DFT results

Formula, Symmetry, System, Theory, Result
Mn3Ni2Si, Fd-3m, "(001) biaxial strain, ε∥ = +1.5%, ε⊥ = 0", DFT-PBEsol, mean distance to the nearest neighbour 2.390 Å; shortest distance from Si to its first shell of neighbours 2.305 Å; longest distance from Si to its first shell of neighbours 2.323 Å
Ru5Ir, P-6m2, "ε = +2.4% along [1-100], all other strain components zero", DFT-PBEsol, mean distance to the nearest neighbour 2.633 Å; shortest distance from Ru to its first shell of neighbours 2.619 Å; longest distance from Ru to its first shell of neighbours 2.745 Å